First-principles data

crystal	case	method	remark	result
originally pristine α-quartz SiO2(0001) siloxane surface that has adsorbed 7.0 HBr per square nanometer	1.44 nm² cell	r2SCAN+rVV10	a rebuilt layer, which a real surface needn't reach; from a provisional projection	ICOHP(Br-Si), mean for added Br bonded to 1 Si -6.99 eV; average Br–Si ICOBI of added Br atoms coordinated to 1 Si 0.89
antiparallel bilayer of WS2 midway between AbA BaB and AbA CbC stacking	sites lettered from the bottom, anions in capitals	rev-vdW-DF2	not checked against measurements; sensitive to the choice of valence shells	ΔE_tot w.r.t. AbA BaB stacking 21.94 meV per unit cell; spacing of the atomic planes bounding the van der Waals gap 3.188 Å
gaseous SnMeI3⁺	doublet, cation of: triiodo(methyl)tin	ωB97X-D3(BJ)	-	net Hirshfeld charge on the Sn atom 0.47 e; total Hirshfeld charge of the methyl group 0.07 e; lowest Hirshfeld (stockholder) charge at any one iodine centre 0.07 e; most positive Hirshfeld charge on a single I atom 0.19 e; integrated spin density on the Sn atom (Hirshfeld partitioning) 0.01; CH3 spin population (Hirshfeld) 0.00
reaction NbFCl(g) → NbF(g) + Cl(g)	-	B2GP-PLYP-D3(BJ)//ωB97X-D3(BJ)	not checked against measurements	dissociation energy at 0 K 5.21 eV